{"formula": "Y2ScInN4", "sg": "P4/mmm", "case": "+3% biaxial strain in the (001) plane", "xc": "r2SCAN+D3(BJ)", "strain energy [meV per atom]": 25.49, "average in-plane stress (tensile positive) [GPa]": 9.444}